First-principles data

ωB97M-V//r²SCAN+rVV10 predicts that the ligand transfer Cl* + Hdmae → dmae* + HCl (dmae = 2-dimethylaminoethoxide), which hands dmae to a top Ni atom (originally bonded to 5 Cl) on NiCl2(10-14) (1.44 nm² cell) (remark: not checked against measurements) has an adsorption energy of the unreacted molecule (negative = exothermic) of -1.65 eV, an energy of the adsorbed products relative to the separated reactants, before desorption of -0.78 eV and an energy of the separated products relative to the separated reactants, in the most stable surface configuration found of -0.83 eV.

HSE06-D3(BJ)//r²SCAN+rVV10 predicts that the reaction Ge-O-H* + ZnEt2 → Ge-O-ZnEt* + C2H6 (next cycle's ligand exchange; following O-H* + GeCl4 → O-GeCl3* + HCl and then O-GeCl3* + H2O → O-GeCl2(OH)* + HCl and then O-GeCl2(OH)* + H2O → O-GeCl(OH)2* + HCl and then O-GeCl(OH)2* + H2O → O-Ge(OH)3* + HCl; the grafted Ge is bonded to one O of the surface) on α-cristobalite SiO2(101) with 4.9 single silanols per nm² (1.63 nm² cell) (remark: not checked against measurements) has an energy of adsorption of the unreacted species (exothermic taken as negative) of -0.79 eV and an E(separated products) − E(separated reactants) at the best site found of -1.52 eV.

rev-vdW-DF2//r²SCAN+rVV10 predicts that the reaction N-TiCl3* + N2H4 → N-TiCl2(NHNH2)* + HCl (co-reactant's ligand exchange; following N-H* + TiCl4 → N-TiCl3* + HCl; the grafted Ti is bonded to one N and two NH of the surface) on TiN(111), with a full layer of NH in the places of the next N (0.93 nm² surface cell) (remark: not checked against measurements) has a precursor-state adsorption energy before reaction (negative = bound) of -0.96 eV, an energy of reaction between isolated reactants and isolated products of 0.91 eV, an energy of the separated products relative to the separated reactants, at the best site found of 0.51 eV, an E(adsorbed products) − E(separated reactants), before desorption of 0.56 eV and a desorption energy of the gaseous product of 0.34 eV.

rev-vdW-DF2//r²SCAN+rVV10 predicts that the reaction O-H* + Ta(NMe2)5 → O-Ta(NMe2)4* + HNMe2 (first ligand exchange) on OH-covered bixbyite In2O3(111), bridging OH site density 3.4 per nm² (1.78 nm² surface cell) (remark: not checked against measurements) has a precursor-state adsorption energy before reaction (negative = bound) of -1.14 eV, an energy of reaction between isolated reactants and isolated products of -1.19 eV and an energy of the separated products relative to the separated reactants, at the best site found of -1.59 eV.

r²SCAN+rVV10 predicts that the etch step (*Si)2(*SiCl)SiCl + FNO(g) → (*Si)(*SiCl)SiClF + *Si(NO) (FNO breaking the Si-Si back bond) on chlorine-passivated Si(100)-2×1 surface with one chlorine atom on each dimer atom (1.18 nm² surface cell) (remark: not checked against measurements) has an adsorption energy of the pre-reaction complex (negative if exothermic) of -0.21 eV.

HSE06-D3(BJ)//r²SCAN+rVV10 gives the etch step *Y + *OH + HBr(g) → *Y-Br + H2O(g) (HBr turning OH into H2O; once the site has reacted with 1 HBr) on bare (111) surface of cubic bixbyite Y2O3 (1.94 nm² surface cell) (remark: not checked against measurements) an adsorption energy of the pre-reaction complex (negative if exothermic) of -0.42 eV, an E(separated products) − E(separated reactants) of -0.59 eV, a reaction energy ΔE_r (free reactants to adsorbed products, desorption excluded) of -1.20 eV and a desorption energy of the gas-phase product of 0.62 eV.

HSE06-D3(BJ)//r²SCAN+rVV10 with a ωB97M-V cluster correction predicts that the reaction SnH4(g) → SnH3* + H* (dissociative adsorption; SnH3 goes to the Sn atom and H to the Ge atom) at the two atoms of one dimer (bare Ge and bare Sn) on H-terminated Ge(001)-(2×1) except at the reaction site (2.56 nm² surface cell) (remark: not checked against measurements) has a precursor-state adsorption energy before reaction (negative = bound) of -0.60 eV.

RPBE//r²SCAN+rVV10 gives the etch step (*Ge)2(*SiH)Ge• + IF5(g) → (*Ge)2(*SiH)GeF + IF4(g) (the dangling bond taking F from IF5) on Si0.5Ge0.5(100)-2×1 with one H saturating the dangling bond of each dimer atom (1.22 nm² surface cell) (remark: not checked against measurements; one random arrangement of the alloy) an adsorption energy of the pre-reaction complex (negative if exothermic) of 0.18 eV.

RPBE//r²SCAN+rVV10 predicts that the etch step *NH + HF(g) → F (on 1 Zr) + *NH-H (HF splitting its H-F bond; once the site has reacted with 1 HF) on ZrN (100) surface, no adsorbates (1.36 nm² surface cell) (remark: not checked against measurements) has an adsorption energy of the unreacted molecule (negative = exothermic) of -0.77 eV and a reaction energy with the separated reactants as the zero of energy of -1.88 eV.

rev-vdW-DF2//r²SCAN+rVV10 predicts that the ligand transfer F* + SiCl3(CH3) → Cl* + SiFCl2(CH3), which hands Cl to a top Sn atom (originally bonded to 6 F) on SnF4(001) (1.65 nm² cell) (remark: not checked against measurements) has an adsorption energy of the unreacted molecule (negative = exothermic) of -0.27 eV, an E_rxn, isolated reactants to isolated products of -0.80 eV, an energy of the adsorbed products relative to the separated reactants, before desorption of -1.14 eV and a product desorption energy of 0.34 eV.

HSE06-D3(BJ)//r²SCAN+rVV10 gives the ligand transfer F* + Ga(NMe2)3 → NMe2* + GaF(NMe2)2, which hands NMe2 to a top In atom (originally bonded to 6 F) on InF3(01-12) (1.17 nm² cell) (remark: not checked against measurements) an adsorption energy of the unreacted molecule (negative = exothermic) of -2.92 eV, an energy of the adsorbed products relative to the separated reactants, before desorption of -2.14 eV and an energy of the separated products relative to the separated reactants, in the most stable surface configuration found of -0.47 eV.

ωB97M-V//r²SCAN+rVV10 gives the ligand transfer F* + AlH(CH3)2 → H* + AlF(CH3)2, which hands H to a top Al atom (originally bonded to 6 F) on six-coordinate site of α-AlF3(01-12) (1.92 nm² surface cell) (remark: not checked against measurements) an adsorption energy of the unreacted molecule (negative = exothermic) of -2.45 eV, an E_rxn, isolated reactants to isolated products of -0.01 eV, an energy of the adsorbed products relative to the separated reactants, before desorption of -2.82 eV and a product desorption energy of 2.81 eV.

RPBE//r²SCAN+rVV10 gives the etch step (*Ge)3GeCl + Cl2(g) → (*Ge)2GeCl2 + *GeCl (Cl2 breaking the Ge-Ge back bond) on slab of Ge(111) whose top-layer atoms are each capped with one H (1.25 nm² surface cell) (remark: not checked against measurements) an adsorption energy of the pre-reaction complex (negative if exothermic) of 0.09 eV.

r²SCAN+rVV10 predicts that the reaction N2H4(g) → N2H3* + H* (dissociative adsorption; N2H3 goes to the In atom and H to the N atom) at two top atoms that face each other across a trough (bare In and bare N) on clean (10-10) face of InN (1.61 nm² surface cell) (remark: not checked against measurements) has a precursor-state adsorption energy before reaction (negative = bound) of -1.92 eV and a reaction energy with the separated reactants as the zero of energy, to the product of -2.45 eV.

r²SCAN+rVV10 predicts that the reaction SiH2Cl2(g) + NH2* → NH(SiH2Cl)* + HCl(g) (exchange with a surface group; the molecule's Si atom gives one of its own H atoms to the leaving group, and takes the surface's) at a surface Ga atom on H-terminated GaN(0001) apart from the reaction site (three out of four top-layer atoms carry H, as does an Ga next to the site, 1.05 nm² simulation cell) (remark: not checked against measurements; the surface rearranged as it relaxed) has a precursor-state adsorption energy before reaction (negative = bound) of -0.67 eV.

RPBE//r²SCAN+rVV10 predicts that the etch step (*N)2(*NH)SiF + HF(g) → (*N)2SiF2···*NH2 (HF adding across the Si-N back bond (to *NH); biaxially strained by -2%) on β-Si3N4(0001) with 6.0 NH2 and 6.0 NH per nm² (1.44 nm² cell) (remark: not checked against measurements) has an adsorption energy of the pre-reaction complex (negative if exothermic) of -0.38 eV.